Within DFT-r2SCAN, SrMg4In15 (P4/mmm) is found to have an ε2^inter(3 eV) of 5.2 and an ε2^inter(5 eV) of 1.4.
MnNi3Al2 (P-3m1) was studied in DFT-r2SCAN, where its ε2^inter(3 eV) equals 9.4 and its ε2^inter(5 eV) equals 8.0.
Within DFT-r2SCAN, CaY2Zn2 (No. 127) is found to have an ε2^inter(0.5 eV) of 83, an ε2^inter(0.75 eV) of 52, an ε2^inter(1 eV) of 33, an ε2^inter(1.25 eV) of 29, an ε2^inter(1.5 eV) of 20 and an ε2^inter(2 eV) of 10.
Within DFT-r2SCAN, Sc3Ir4Ga (No. 166) is found to have an ε2^inter(0.5 eV) of 91, an ε2^inter(0.75 eV) of 92, an ε2^inter(1 eV) of 70, an ε2^inter(1.25 eV) of 54, an ε2^inter(1.5 eV) of 24 and an ε2^inter(2 eV) of 17.
Pd5PtCu2 (No. 55) was studied in DFT-r2SCAN, where its ε2^inter(0.5 eV) equals 88, its ε2^inter(0.75 eV) equals 51, its ε2^inter(1 eV) equals 34, its ε2^inter(1.25 eV) equals 30, its ε2^inter(1.5 eV) equals 26 and its ε2^inter(2 eV) equals 18.
Within DFT-r2SCAN, Ba2CuAg (Pmc21) is found to have an ε2^inter(3 eV) of 6.4 and an ε2^inter(5 eV) of 2.4.
Within DFT-r2SCAN, Hf2Zn2In (No. 127) is found to have an ε2^inter(0.5 eV) of 47, an ε2^inter(0.75 eV) of 27, an ε2^inter(1 eV) of 23, an ε2^inter(1.25 eV) of 22, an ε2^inter(1.5 eV) of 24 and an ε2^inter(2 eV) of 23.
Within DFT-r2SCAN, AgS (Cmcm) is found to have an ε2^inter(0.5 eV) of 18, an ε2^inter(0.75 eV) of 3.8, an ε2^inter(1 eV) of 0.97, an ε2^inter(1.25 eV) of 0.48, an ε2^inter(1.5 eV) of 0.70 and an ε2^inter(2 eV) of 3.9.
Within DFT-r2SCAN, CaLaAgZn (No. 216) is found to have an ε2^inter(3 eV) of 6.2 and an ε2^inter(5 eV) of 4.9.
Sc3Ni8Ge (R3m) was studied in DFT-r2SCAN, where its ε2^inter(0.5 eV) equals 83, its ε2^inter(0.75 eV) equals 37, its ε2^inter(1 eV) equals 44, its ε2^inter(1.25 eV) equals 43, its ε2^inter(1.5 eV) equals 35 and its ε2^inter(2 eV) equals 23.
CaNiRhAs2 (No. 129) was studied in DFT-r2SCAN, where its ε2^inter(0.5 eV) equals 37, its ε2^inter(0.75 eV) equals 38, its ε2^inter(1 eV) equals 34, its ε2^inter(1.25 eV) equals 29, its ε2^inter(1.5 eV) equals 22 and its ε2^inter(2 eV) equals 19.
Within DFT-r2SCAN, ErCoSi2 (No. 63) is found to have an ε2^inter(0.5 eV) of 43, an ε2^inter(0.75 eV) of 33, an ε2^inter(1 eV) of 21, an ε2^inter(1.25 eV) of 16, an ε2^inter(1.5 eV) of 15 and an ε2^inter(2 eV) of 10.
Within DFT-r2SCAN, Fr2Hg2F7 (C2/m) is found to have an ε2^inter(0.5 eV) of 0.00, an ε2^inter(0.75 eV) of 0.16, an ε2^inter(1 eV) of 1.7, an ε2^inter(1.25 eV) of 0.08, an ε2^inter(1.5 eV) of 0.34 and an ε2^inter(2 eV) of 0.16.
VRh3Pt2 (Cmmm) was studied in DFT-r2SCAN, where its ε2^inter(0.5 eV) equals 182, its ε2^inter(0.75 eV) equals 105, its ε2^inter(1 eV) equals 79, its ε2^inter(1.25 eV) equals 67, its ε2^inter(1.5 eV) equals 61 and its ε2^inter(2 eV) equals 36.
Sc2Ru5SiB2 (P4/mbm) was studied in DFT-r2SCAN, where its ε2^inter(3 eV) equals 17 and its ε2^inter(5 eV) equals 13.
Within DFT-r2SCAN, BaPd2Ge2 (No. 129) is found to have an ε2^inter(3 eV) of 5.1 and an ε2^inter(5 eV) of 7.6.